Simulation summary

Ba₃TiNb₄O₁₅ (space group #7); DFT-r2SCAN; electron band mass: 1.40 mₑ
Sr2Cu3O4Br2 (space group I4/mmm); DFT-r2SCAN; electron band mass: 1.00 mₑ
CsRh(SO₄)₂ (space group #147); DFT-r2SCAN; electron band mass: 26.00 mₑ
CdAlBiTe (space group #160); r2SCAN+rVV10; electron band mass: 0.04 mₑ